## cyclo[C(CH2CH3)CH2CH2CH2CHCH] adsorbed on Ru(10-15)
r2SCAN+rVV10//rev-vdW-DF2 results
remark: the same calculation in rev-vdW-DF2 missed its lab check
reaction energy of formation from gaseous CH4 and gaseous H2: 4.67 eV

## hydroxylated α-cristobalite SiO2(101) (single silanols, 4.9 OH/nm²), C atom (in C7H12NZr; bonded to H, 2 C and Zr; one of 5 alike) of the adsorbed product of the step O-Zr(C5H5)(NMe2)2* → O-ZrH(C5H5)(NMe2)* + MeN=CH2 (earlier: ZrCp(NMe2)3 binds at O-H and loses NMe2 as HNMe2), surface coverage 0.61 nm⁻²
r2SCAN on r2SCAN+rVV10 geometries results
remark: the product may have lower forms
Bader charge on C in the ground state: -0.17 e
q_Bader(C) with the core hole (hole charge included): -1.27 e
change in adsorbate Bader electron population from the ground state to the core-hole state (overestimates electron transfer): 0.10
highest minus lowest initial-state C 1s core-level shift (CLS) among like atoms: 0.14 eV

## Sr in place of Zr at the 180° domain wall on (010) in polar orthorhombic (Pca21) ZrO2, with the tetragonal pattern kept and the polar layers in register, charge -2, defect at (0, 0, 0) of the non-polar parent's cell, one defect per 54 Å² of wall, wall moving with oxygen staying in its cation tetrahedron
r2SCAN on r2SCAN+rVV10 geometries results
remark: not checked against measurements; the periodic cell distorts the wall's potential step; the wall slides freely from some places; uncorrected for its images' field, which can attract the wall
easier-direction activation barrier for a domain-wall step across the defect: 0.112 eV
harder-direction activation barrier for a domain-wall step across the defect: 0.114 eV
highest overall energy barrier for domain-wall motion past the defect in the easier direction: 0.234 eV
largest overall uphill energy for the domain wall to get past the defect, harder of the two directions: 0.273 eV

## MoO2(C2H5)Br(ads) → MoO2Br(ads) + C2H5(ads) on Mo(110)
r2SCAN+rVV10//rev-vdW-DF2 results
remark: the same calculation in rev-vdW-DF2 missed its lab check
ETS − EIS, with the adsorbed reactant as initial state: 0.62 eV

## amorphous form of InGaZnO4, O atom (bonded to 1 In, 1 Ga and 2 Zn; 3.48 Å from the defect) at an O vacancy holding one H (charge +1; as H on metal; the missing O was bonded to 1 In and 3 Zn; nearest metals Zn at 1.9 Å, Zn at 2.0 Å, In at 2.0 Å, Zn at 2.8 Å and Zn at 3.3 Å)
LAK on r2SCAN geometries results
remark: such values missed their lab check; a learned potential made the glass; includes a lasting rearrangement of the glass
¹⁷O QCC (C_Q): -2.69 MHz

## an extra La atom in amorphous LaAlO3, mean over cells' lowest sites
DD-PBE0 on r2SCAN geometries results
remark: not checked against measurements; a learned potential made the glass; charge or spin leaves the guest in some cells
(3+/2+) triple donor level above the valence band: 4.55 eV

## CH3 on Si-terminated Mo5Si3(110)
detailed balance with unit sticking on optB88-vdW//rev-vdW-DF2 results
remark: the same calculation in rev-vdW-DF2 missed its lab check on binding energies
log10 of the desorption rate constant in s⁻¹ at 200 °C: -6.6
log10 of the desorption rate constant in s⁻¹ at 300 °C: -2.6
log10 of the desorption rate constant in s⁻¹ at 400 °C: 0.3

## 4H-silicon carbide, C-H pair (C_Si–H_i), global-minimum configuration found for each charge state
HSE06 hybrid DFT results
remark: not checked against measurements
V_rel (q = 0): -2.9 Å^3
rate of change of formation energy with (001) in-plane biaxial tensile strain at charge 0: 5 meV/%
dE_f/dε for uniaxial stress ∥ [100] (ε > 0 in tension, q = 0, min. over orientations): -57 meV/%
strain sensitivity of the defect formation energy under [100] uniaxial tensile stress, signed maximum over orientations (q = 0): 119 meV/%

## vanadium on S's site in free-standing monolayer 2H-MoS2
HSE06 hybrid DFT results
remark: a hybrid suits the metal reservoir poorly; not checked against measurements
energy to form the neutral defect with chemical potentials fixed at those of bcc V and α-S: 2.87 eV

## the gas-phase dissociative electron attachment e⁻ + Ni(CO)(N2) → Ni(N2)⁻ (as loosely held pieces) + CO
B2GP-PLYP-D3(BJ)//ωB97X-D3(BJ) results
remark: not checked against measurements; the double hybrid and the other functionals disagree
thermodynamic energy threshold E_thr at 0 K: 3.08 eV

## sphalerite-type GaN with Yb occupying 4.17% of the cation sublattice, cell and ions relaxed to zero stress, single Ga46Yb2N48 SQS cell
r2SCAN+rVV10 results
effective coordination number of Ga: 4.0
average first-shell bond length of Ga: 1.948 Å
effective coordination number of Yb: 4.0
average first-shell bond length of Yb: 2.151 Å
effective coordination number of N: 4.0
average first-shell bond length of N: 1.952 Å

## cubic copper (Fm-3m), substitutional P-S pair (both on Cu sites), 108-site supercell, 3.14 Å apart, on lattice sites 2.53 Å apart, sharing no host neighbours
PBEsol on rescaled r2SCAN geometries results
remark: the same calculation in r2SCAN missed its lab check on indium's pairs in Cu and Ag
E_bind (> 0 attractive, < 0 repulsive): 0.092 eV